DFT results

HfTaRh$_{2}$ in P$\bar{1}$ by DFT-HSE06 (remark: doubtful: the cell and its end members may not have kept one structure) => TaRh–HfRh mixing energy (P21/m endmembers as reference) 16.60 meV per atom
Hf$_{3}$TaRh$_{4}$ in Cm by optB88-vdW (remark: doubtful: it includes the strain energy of another functional's geometry) => TaRh–HfRh mixing energy (P21/m endmembers as reference) 15.01 meV per atom